DFT results

At the r2SCAN ΔSCF on r2SCAN+rVV10 geometries level, an F atom (in F4Ta; bonded to Ta, and to Hf of the surface; F-Ta 2.00 Å, F-surface Hf 2.20 Å) of reacted TaF5 (split into F4Ta (on Hf and O) and F (on Hf)) on clean m-HfO2(-111) (adsorbate coverage of 0.76 per nm²) (remark: its lab check passed, but had no case like this; other products may be lower) shows a core-level F 1s binding energy (from the vacuum level of the adsorbate-free surface, calibrated to one measured line) of 690.73 eV.
At the r2SCAN ΔSCF on r2SCAN+rVV10 geometries level, a surface F atom (bonded to Al, and to Si of the adsorbate; level with the adsorbate-free surface's top heavy atom) beside reacted SiH2Cl2 (split into ClH2Si (on Al and F) and Cl (on Al)) on AlN(0001), with three F for every four top Al atoms (coverage 1.00 per nm²) (remark: its lab check passed, but had no case like this; the slab has an unscreened polarization field; the slab's own field lowers the top's lines by roughly 0.55 eV against the substrate's; other products may be lower) shows a core-level F 1s binding energy (from the vacuum level of the adsorbate-free surface, calibrated to one measured line) of 694.80 eV.